Simulation summary

Formula & Space group & Case & Functional & Result & experimental value \\
\hline
TaNbWSi6 & Fmm2 & - & PET-OMat-S (machine-learned potential) & volume 14.4 Å³ per atom & - \\
La3In3Ga & P-1 & - & r²SCAN+rVV10 & electronic density of states near the Fermi level (within about 0.4 eV) 0.769 states/eV per atom & - \\
tetragonal TiSc4As5 & I4/m & neutral arsenic vacancy (VAs) (next to 5 Sc and 1 Ti), 40-atom host supercell & optB86b-vdW & electronic density of states near the Fermi level (within about 0.4 eV) 0.410 states/eV per atom & - \\
2H-SiC & P63mc & silicon-site tin (SnSi), 1 in every 24 substituted & mBJ & calculated largest spacing between adjacent energy levels near the Fermi level 3.309 eV; calculated E_LUMO − E_HOMO 3.309 eV & undoped SiC (2H, P63mc): band gap 3.2 eV \\
In2Al2PAs3 & P-4m2 & - & DFT-r2SCAN & electron effective mass m* 0.10 m_0 & - \\
Sc2PdCu & Fm-3m & neutral O interstitial, 32-atom cell, from the pure elements & MACE-MPA-0 (machine-learned potential) & defect formation energy -3.87 eV & - \\
tetragonal Al3CuPd2(110) slab & P4/mmm & film 8.6 angstroms in thickness & TM & electronic density of states near the Fermi level (within about 0.2 eV) 0.324 states/eV per atom & - \\
monoclinic Cd7S2Se3Te2 & Cm & - & HISS & calculated largest spacing between adjacent energy levels near the Fermi level 1.133 eV; calculated E_LUMO − E_HOMO 1.133 eV & - \\